- orthorhombic NiSi (Pnma), aluminum-for-silicon substitution: DFT (PBEsol) (remark: not checked against measurements) hydrostatic strain-induced shift in formation energy at ΔV/V = -1.5% 28 meV, hydrostatic strain-induced shift in formation energy at ΔV/V = +1.5% -28 meV, formation energy relative to the unstrained crystal at -2% biaxial strain in the (001) plane 30 meV, formation energy relative to the unstrained crystal at +2% biaxial strain in the (001) plane -64 meV, change in defect formation energy at -1% strain under uniaxial stress along [100] 4 meV, change in defect formation energy at +1% strain under uniaxial stress along [100] -7 meV
- vacancy on an O site in a stack of (010)-oriented monoclinic HfO2 between W(110) electrodes, enriched by 5.6 O atoms per square nanometre, interface 1, 1.8 Å from the electrode's outermost plane, site bonded to 2 Hf and 2 W, 9.4×10¹³ /cm²: LAK (remark: one site in one model; includes a wider rearrangement of the stack; not checked against measurements) E_form (EF = electrode Fermi level, μ referenced to molecular O2) 4.61 eV, scavenging energy for moving this site's O to an interstitial site inside the electrode (negative = favourable) 5.26 eV, ΔE(O: this site → nearer interface), negative if favorable 0.70 eV
- dissociation of adsorbed HBr into adsorbed Br and H on Si-terminated Mo5Si3(110): RPBE//rev-vdW-DF2 (remark: no saddle was found on the path; the top lies below the separated reactants or products) activation energy along the proposed path, from the adsorbed reactant -0.03 eV, peak energy of the proposed reaction pathway with respect to the gaseous reactant 0.05 eV
- hexagonal ScRu2 (P63/mmc), DFT-r2SCAN optimised crystal structure: hybrid DFT (HSE06) G/A (ballistic) across (0001) 0.880 ×10¹⁵ S/m², G/A (ballistic) across (10-10) 0.515 ×10¹⁵ S/m², G/A (ballistic) across (11-20) 0.531 ×10¹⁵ S/m², G/A (ballistic) across (10-11) 0.646 ×10¹⁵ S/m²
- beta-Si3N4, iron-for-silicon substitution, charge 0, spin 2, about Cs symmetry, nucleus: N with 3 Si at 1.73 to 1.74 Å, 4.45 Å from the atom with the most spin: hybrid DFT (HSE06) (remark: the ground state is unsure) isotropic part of the nitrogen-14 hyperfine tensor -0.48 MHz, ¹⁴N dipolar HFCC A_dip (A∥ = A_iso + 2A_dip) -0.33 MHz, e²Qq/h (¹⁴N) -2.17 MHz, electric field gradient asymmetry parameter 0.07, integrated spin magnetization in the atom's Voronoi volume -0.025 electrons, s contribution to the site's PAW-sphere spin magnetisation -0.001 electrons
- D022 Al3V (I4/mmm), D0_22 structure, (110) single crystal, in-plane transport perpendicular to [1-11], fully diffuse surface scattering (p = 0): r²SCAN + a Boltzmann size-effect model (remark: not checked against measurements; its bulk resistivity comes from a calculation that missed its lab check) 295 K resistivity of a square nanowire, 5 nm × 5 nm cross-section 264 μΩ cm, 295 K resistivity of a square nanowire, 10 nm × 10 nm cross-section 155 μΩ cm, 295 K resistivity of a square nanowire, 20 nm × 20 nm cross-section 97.4 μΩ cm
- vacancy-compensated Y-doped ZrO2 (monoclinic, P21/c) with 6.25% Y on cation sites and 1.56% vacancies on O sites, in-plane lattice fixed to the polar phase's (001) plane at +1% biaxial strain, most stable orientation of this phase, one Zr30Y2O63 special quasirandom structure: r²SCAN+rVV10 average Bader charge of Y 2.25 e, average Bader charge of Zr 2.68 e, average Bader charge of O -1.35 e
- amorphous SiO2 surface at a coverage of 4.1 OH per nm², C atom (in a molecule with no bond to the surface; bonded to 3 F and C; one of 2 alike) of intact adsorbed hexafluoroacetylacetone (enol), coverage 0.69 × 10¹⁴ cm⁻²: HSE06 ΔSCF on r²SCAN+rVV10 geometries (remark: its lab check passed, but had no case like this; one small patch, and a learned potential made the glass; the surface is metastable, as it has a lower form) binding energy Eb of the carbon 1s level with respect to the vacuum level of the surface without adsorbates (calibrated to one measured line) 298.64 eV